Computed values

CoGaNa$_2$O$_4$ (C2/m, #12)
functional: PBEsol
elastic-constant Debye temperature T$_D$: 638.3 K

WMoO6 (I4/mmm), at 7.5 GPa
functional: PBEsol
remark: doubtful: the gap is so narrow that the bands may be inverted
electron effective mass m*: 0.21 mₑ

Ti4PtAl7 (Pmmm)
functional: PBE
theoretical density: 5.042 g/cc
average nearest-neighbor distance: 2.770 Å
unit cell dimension a: 3.910 Å
lattice parameter b: 3.960 Å
c lattice constant: 12.24 Å
mean distance d$_{avg}$ of the 12 nearest atoms from the Pt site: 2.803 Å

ordered W$_{0.5}$Mo$_{0.5}$N (P3m1, #156), biaxial ε$_∥$ = +3%, (0001) plane
functional: r²SCAN
DOS within ~0.4 eV of E$_F$: 0.384 states/eV per atom
average of the two in-plane principal stresses (tension taken as positive): 19.57 GPa

IrCoNi2Si4 (Pm), -1.2% biaxial strain in the (001) plane
functional: GFN1-xTB (tight binding)
remark: doubtful: it relaxed to a cell whose proportions differ from the given one's by over 8%
volume per atom: 13.6 Å^3/atom

CoNi$_2$Pt (Pmmm, #47)
functional: MACE-MPA-0 (machine-learned potential)
remark: without LO-TO splitting
top zone-centre optical mode: 233 cm-1

Al$_3$NiPt (P3m1, #156), biaxial ε$_∥$ = -1%, (11$\bar{2}$0) plane
functional: PBEsol
unit cell dimension a: 4.086 Å
c lattice constant: 4.990 Å
theoretical density: 7.639 g/cc
average nearest-neighbor distance: 2.447 Å
shortest bond length from Pt to its first coordination sphere: 2.476 Å
longest Pt–X distance (X = first-shell neighbor): 2.829 Å

calcite-type magnesium carbonate, +3.6% strain along [11$\bar{2}$0], no Poisson relaxation
functional: PBE
computed bandgap energy: 4.96 eV